Calculated properties

1T-titanium disulfide in P-3m1, trigonal, Lu substituting for Ti, on 1 of 9 sublattice sites | LDA (remark: doubtful: it includes the strain energy of another functional's geometry) | substitutional energy -0.07 eV
tetragonal Pt3CuNiAl3 in I4mm, tetragonal | EAM (force field) (remark: doubtful: it relaxed to a cell whose proportions differ from the given one's by over 8%) | atomic volume 14.3 Å^3/atom
monoclinic ordered Cs0.5K0.5PtO2 in Pm, monoclinic, Ba substituting for Cs, on 1 of 4 sublattice sites | r²SCAN | a 4.961 Å | unit-cell parameter b 6.057 Å | unit-cell parameter c 6.319 Å | average bond length at the dopant site (9 nearest neighbors) 2.910 Å | relative change in mean atomic volume -4.007 %
monoclinic Ba3Rh7B2 in C2/m, monoclinic, neutral Ba vacancy (20-fold site), periodic cell with 36 atoms | r²SCAN+D3(BJ)+SOC | N(E) within ~0.4 eV of E_F 0.854 states/eV per atom
(110) tetragonal Co4NiAl5 surface in P4/mmm, tetragonal, 8.0 Å thick film | HISS | E_vac − E_F 4.67 eV
orthorhombic ordered Zr2.5Ti2.5Ge3 in Amm2, orthorhombic, neutral Ge on the Ti site (8-fold site), periodic cell with 32 atoms | HSE06 | N(E) within ~0.4 eV of E_F 0.412 states/eV per atom
(100) monoclinic IrIn surface in C2/m, monoclinic, 12.0 Å thick film | HSE06 | E_vac − E_F 4.07 eV
L12 MnNi3, Ga substituting for Ni, on 1 of 24 sublattice sites | r²SCAN | substitutional energy -0.64 eV